DFT results

MnNiSeTe (space group P3m1, trigonal), phosphorus-on-tellurium substitution, 16.7% P doping by PBE → unit-cell edge length a 3.831 angstrom, unit-cell parameter c 5.717 angstrom, average of the 6 shortest interatomic distances from the doping site 2.318 angstrom, ΔV/V (per-atom volumes) -3.594 %
monoclinic InGaAl4As6 (indium gallium aluminum arsenide) (space group #3), sulfur substitutional on arsenic (S_As) (next to 4 Al), 1 of 12 replaced by r2SCAN → unit-cell edge length a 5.757 angstrom, unit-cell edge length b 5.751 angstrom, unit-cell parameter c 9.018 angstrom, average of the 4 shortest interatomic distances from the doping site 2.465 angstrom, ΔV/V (per-atom volumes) -0.604 %
β-carborundum by PBE → unit-cell edge length a 4.379 angstrom [expt.: a = 4.348 Å (cubic)]
Al$_4$C$_2$Si (space group R$\bar{3}$m, rhombohedral) by PBE → unit-cell edge length a 3.554 angstrom, unit-cell parameter c 27.42 angstrom, density 2.657 g/cc, average nearest-neighbour interatomic distance 2.061 angstrom, shortest interatomic distance 1.947 angstrom
rhombohedral KZn2BO3Cl2 (space group R32, No. 155), substitutional S impurity at the Cl site (S(Cl)), 1 of 8 replaced by PBEsol → unit-cell edge length a 4.958 angstrom, unit-cell parameter c 26.04 angstrom, average distance from the dopant site to its nearest neighbor 2.209 angstrom, ΔV/V (per-atom volumes) 0.246 %
BaRuNiAs$_2$ (space group I$\bar{4}$m2, tetragonal) by r2SCAN → unit-cell edge length a 3.961 angstrom, unit-cell parameter c 13.14 angstrom
Ge$_3$Si$_3$N$_8$ (space group Cc, monoclinic), antimony-on-germanium substitution (site 1 of 3), 1 out of 6 by PBE → unit-cell edge length a 8.234 angstrom, unit-cell edge length b 14.13 angstrom, unit-cell parameter c 5.834 angstrom, average of the 4 shortest interatomic distances from the doping site 2.073 angstrom, ΔV/V (per-atom volumes) 3.498 %
KO3Br (space group R3m) by r2SCAN → unit-cell edge length a 5.956 angstrom [expt.: a = 6.014, c = 8.156 Å]